Simulation summary

Al<sub>3</sub>In<sub>4</sub>P<sub>6</sub>Sb (R3m, #160)
functional: SOGGA
formation energy from the elements: -0.21 eV atom⁻¹

C4H20B4I2N2O6 (P-1), at 3 GPa
functional: r²SCAN+D3(BJ)
remark: doubtful
effective mass of electrons: 8.15 m_0